Simulation summary

Compound, Symmetry, Theory, Density of states within about 0.4 eV of the Fermi level [states/eV per atom]
Ti5Al2C3 MAX phase, -, r²SCAN, 0.328
Hf2Ge, I4/mcm, HSE12s, 0.311